Computed values

| Formula | Space group | Case | Method | Result |
|---|---|---|---|---|
| Co6H | P-31m | wavelength: 633, thickness: 10 | DFT (r2SCAN) | lowest principal plasma energy 5.15 eV; plasma frequency anisotropy ωp,mid/ωp,max along the principal axes 0.97; reflectivity at 633 nm 65 %; plasmonic figure of merit −ε′/ε″ at 633 nm 0.18; color coordinate L* 85; CIELAB a* 1 |
| Bi1 Ge2 Sr5 | I4/mcm | wavelength: 633, thickness: 10 | DFT-PBEsol | lowest principal plasma energy 1.75 eV; plasma frequency anisotropy ωp,mid/ωp,max along the principal axes 0.94; reflectivity at 633 nm 50 %; plasmonic figure of merit −ε′/ε″ at 633 nm 0.00; color coordinate L* 75; CIELAB a* -2 |
| rock-salt hafnium nitride | - | - | DFT (r2SCAN) | lowest principal plasma energy 9.33 eV; plasma frequency anisotropy ωp,mid/ωp,max along the principal axes 1; solar-weighted absorptance of a planar surface 8 %; visible light transmittance of a film 10 nm thick 59 %; plasmonic figure of merit −ε′/ε″ at 532 nm 7.71; reflectivity at 532 nm 93 % |
| Ca2MgPd2 | Immm | wavelength: 633, thickness: 10 | DFT-PBEsol | lowest principal plasma energy 4.40 eV; plasma frequency anisotropy ωp,mid/ωp,max along the principal axes 0.96; reflectivity at 633 nm 62 %; plasmonic figure of merit −ε′/ε″ at 633 nm 0.70; color coordinate L* 76; CIELAB a* 9 |
| In3 Se4 | R-3m | wavelength: 633, thickness: 10 | DFT-PBEsol | lowest principal plasma energy 1.47 eV; plasma frequency anisotropy ωp,mid/ωp,max along the principal axes 1; reflectivity at 633 nm 33 %; plasmonic figure of merit −ε′/ε″ at 633 nm 0.00; color coordinate L* 67; CIELAB a* -2 |
| Sc4RhIn | F-43m | wavelength: 633, thickness: 10 | DFT-PBEsol | lowest principal plasma energy 1.08 eV; plasma frequency anisotropy ωp,mid/ωp,max along the principal axes 1; reflectivity at 633 nm 56 %; plasmonic figure of merit −ε′/ε″ at 633 nm 0.03; color coordinate L* 79; CIELAB a* -1 |
| Ba1 O3 Sc1 | Pm-3m | - | DFT (r2SCAN) | lowest principal plasma energy 2.52 eV; plasma frequency anisotropy ωp,mid/ωp,max along the principal axes 1; solar-weighted absorptance of a planar surface 69 %; visible light transmittance of a film 10 nm thick 92 %; plasmonic figure of merit −ε′/ε″ at 633 nm 0.00; reflectivity at 633 nm 11 % |
| O7 Sr3 Ta2 | I4/mmm | - | DFT (r2SCAN) | lowest principal plasma energy 0.95 eV; plasma frequency anisotropy ωp,mid/ωp,max along the principal axes 1; solar-weighted absorptance of a planar surface 46 %; visible light transmittance of a film 10 nm thick 94 %; plasmonic figure of merit −ε′/ε″ at 633 nm 1.83; reflectivity at 633 nm 66 % |
| Bi12 O20 Sb1 | I23 | - | DFT (r2SCAN) | lowest principal plasma energy 1.50 eV; plasma frequency anisotropy ωp,mid/ωp,max along the principal axes 1; solar-weighted absorptance of a planar surface 83 %; visible light transmittance of a film 10 nm thick 91 %; plasmonic figure of merit −ε′/ε″ at 633 nm 0.00; reflectivity at 633 nm 14 % |
| Co2 Ge2 Nd1 | I4/mmm | wavelength: 633, thickness: 10 | DFT-PBEsol | lowest principal plasma energy 3.15 eV; plasma frequency anisotropy ωp,mid/ωp,max along the principal axes 0.64; reflectivity at 633 nm 46 %; plasmonic figure of merit −ε′/ε″ at 633 nm 0.00; color coordinate L* 71; CIELAB a* 6 |
| Co1 Si2 Y2 | C2/m | wavelength: 1064, thickness: 10 | DFT-PBEsol | lowest principal plasma energy 1.93 eV; plasma frequency anisotropy ωp,mid/ωp,max along the principal axes 0.91; reflectivity at 1064 nm 55 %; plasmonic figure of merit −ε′/ε″ at 1064 nm 0.00; color coordinate L* 74; CIELAB a* 0.00 |
| BaMgSb2 | I4/mmm | - | r²SCAN+rVV10 | lowest principal plasma energy 0.16 eV; plasma frequency anisotropy ωp,mid/ωp,max along the principal axes 1; solar-weighted absorptance of a planar surface 56 %; visible light transmittance of a film 10 nm thick 65.4 % |
| Ca2 La3 N4 | C2/m | wavelength: 633, thickness: 10 | DFT (r2SCAN) | lowest principal plasma energy 0.89 eV; plasma frequency anisotropy ωp,mid/ωp,max along the principal axes 0.94; optical transmission window width above the lowest-energy plasmon 0.57 eV; reflectivity at 633 nm 27 %; plasmonic figure of merit −ε′/ε″ at 633 nm 0.00; color coordinate L* 58 |
| Li1 Sr3 Tl1 | Cmcm | wavelength: 555, thickness: 200 | DFT-PBEsol | lowest principal plasma energy 2.10 eV; plasma frequency anisotropy ωp,mid/ωp,max along the principal axes 0.90; reflectivity at 555 nm 53 %; plasmonic figure of merit −ε′/ε″ at 555 nm 0.53; color coordinate L* 76.9; CIELAB a* 2 |
| Ag1 Ba1 O2 | P4/mmm | - | DFT (r2SCAN) | lowest principal plasma energy 0.41 eV; plasma frequency anisotropy ωp,mid/ωp,max along the principal axes 1; solar-weighted absorptance of a planar surface 55 %; visible light transmittance of a film 10 nm thick 89 %; plasmonic figure of merit −ε′/ε″ at 633 nm 0.00; reflectivity at 633 nm 44 % |
| S2 Sc3 Se1 | Immm | - | DFT (r2SCAN) | lowest principal plasma energy 3.78 eV; plasma frequency anisotropy ωp,mid/ωp,max along the principal axes 0.88; solar-weighted absorptance of a planar surface 32 %; visible light transmittance of a film 200 nm thick 0.00 %; plasmonic figure of merit −ε′/ε″ at 555 nm 1.27; reflectivity at 555 nm 57 % |